Computed values

| formula | symmetry | theory | result |
|---|---|---|---|
| monoclinic SnAuCsS3 | C2/m, #12 | r²SCAN+SOC | spin splitting ΔE_VB 0.00 meV; valence-band spin-splitting constant 0.00 eV Å; spin-orbit-induced spin splitting in the conduction band 0.00 meV; SOC-induced spin-splitting parameter α (conduction band) 0.00 eV Å |
| monoclinic BaBSe3 | P2_1/c, #14 | r²SCAN+SOC | spin splitting ΔE_VB 0.00 meV; valence-band spin-splitting constant 0.00 eV Å; spin-orbit-induced spin splitting in the conduction band 0.00 meV; SOC-induced spin-splitting parameter α (conduction band) 0.00 eV Å |
| orthorhombic ordered Rb0.75Li0.25Si | Pnma, #62 | r²SCAN+SOC | spin splitting ΔE_VB 0.00 meV; valence-band spin-splitting constant 0.00 eV Å; spin-orbit-induced spin splitting in the conduction band 0.00 meV; SOC-induced spin-splitting parameter α (conduction band) 0.00 eV Å |
| Rb3TaH8 | C2/c | r²SCAN+SOC | spin splitting ΔE_VB 0.00 meV; valence-band spin-splitting constant 0.00 eV Å; spin-orbit-induced spin splitting in the conduction band 0.00 meV; SOC-induced spin-splitting parameter α (conduction band) 0.00 eV Å |
| monoclinic GeO2 | C2/c, #15 | r²SCAN+SOC | spin splitting ΔE_VB 0.00 meV; valence-band spin-splitting constant 0.00 eV Å; spin-orbit-induced spin splitting in the conduction band 0.00 meV; SOC-induced spin-splitting parameter α (conduction band) 0.00 eV Å |
| C4H11NO2 | P21/c | r²SCAN+SOC | spin splitting ΔE_VB 0.00 meV; valence-band spin-splitting constant 0.00 eV Å; spin-orbit-induced spin splitting in the conduction band 0.00 meV; SOC-induced spin-splitting parameter α (conduction band) 0.00 eV Å |
| Cs2PdI2Br2 | Pmm2 | r²SCAN+SOC | spin splitting ΔE_VB 0.00 meV; spin-orbit-induced spin splitting in the conduction band 0.00 meV |
| orthorhombic Ag8SiTe6 | Pmn2_1, #31 | r²SCAN+SOC | spin splitting ΔE_VB 19 meV; valence-band spin-splitting constant 0.67 eV Å; spin-orbit-induced spin splitting in the conduction band 10 meV; SOC-induced spin-splitting parameter α (conduction band) 0.33 eV Å |
| monoclinic WLaO4F | C2/m, #12 | r²SCAN+SOC | spin splitting ΔE_VB 0.00 meV; valence-band spin-splitting constant 0.00 eV Å; spin-orbit-induced spin splitting in the conduction band 0.00 meV; SOC-induced spin-splitting parameter α (conduction band) 0.00 eV Å |
| monoclinic BeRbAs | C2/m, #12 | r²SCAN+SOC | spin splitting ΔE_VB 0.00 meV; valence-band spin-splitting constant 0.00 eV Å; spin-orbit-induced spin splitting in the conduction band 0.00 meV; SOC-induced spin-splitting parameter α (conduction band) 0.00 eV Å |
| CsAg2PSe4 | I222 | r²SCAN+SOC | spin splitting ΔE_VB 0.00 meV; valence-band spin-splitting constant 0.08 eV Å; spin-orbit-induced spin splitting in the conduction band 0.00 meV |
| monoclinic C2H12O4S | P2_1/c, #14 | r²SCAN+SOC | spin splitting ΔE_VB 0.00 meV; valence-band spin-splitting constant 0.00 eV Å; spin-orbit-induced spin splitting in the conduction band 0.00 meV; SOC-induced spin-splitting parameter α (conduction band) 0.00 eV Å |